First-principles data

Q: What does r2SCAN give for cubic sodium tungsten bronze (NaWO3)?
A: The theoretical density is 7.27 g/cc, the energy relative to the most stable decomposition products is 4 meV/atom, the cohesive energy of the solid is 5.80 eV atom⁻¹ and the electronic density of states at the Fermi level N(EF) is 0.19 per eV per atom.

Task: estimate the r²SCAN+D4 result for Ge2ClF7 (space group R3m, #160).
Answer: theoretical density 2.86 g/cc and energy relative to the most stable decomposition products 27 meV/atom

Q: What does r2SCAN give for La2GaGe2 (space group Cmcm, #63)?
A: The maximum local magnetic moment is 0.18 Bohr magnetons, the net magnetization is 0.05 T, the Fermi-level spin polarization magnitude is 1 % and the energy change from FM to the most stable non-FM ordering is 5 meV per magnetic atom.

Q: What does r2SCAN give for NiAlO2 (space group P63/mmc)?
A: The E_form is -2.23 eV atom⁻¹.

Task: estimate the r2SCAN result for Ag2VO2(AsO4) (space group P-1).
Answer: theoretical Eg 1.68 eV

Q: What does PBE give for Fe2MnGe (space group Fm-3m, #225)?
A: The E_form is -0.10 eV atom⁻¹.

Task: estimate the r2SCAN result for Tl2MgF4 (space group I4/mmm, #139).
Answer: E_form -2.76 eV atom⁻¹

Task: estimate the HSE06 result for KRa2Nb3O10 (space group Cmc21, #36).
Answer: theoretical Eg 4.14 eV